r2SCAN predicts that orthorhombic BeSiN2 ((010) in-plane biaxial strain of -1.5%, no out-of-plane cell relaxation) has an effective mass of electrons of 0.47 m0. LDA predicts that Xe (Fm-3m, No. 225) has a Voigt–Reuss–Hill shear modulus of 3.43 GPa, a Young's modulus E in the Hill approximation of 8.81 GPa, an elastic constant C11 of 9.55 GPa, an elastic constant C12 of 5.38 GPa and an elastic constant C44 of 4.80 GPa. WC gives orthorhombic SrCuO2 (P = 5 GPa) a density of states N(E) averaged over approximately E_F ± 0.2 eV of 0.168 states/eV per atom. LDA gives Ta2MoS4Se2 (P-6m2) a density of states N(E) averaged over approximately E_F ± 0.2 eV of 0.592 states/eV per atom.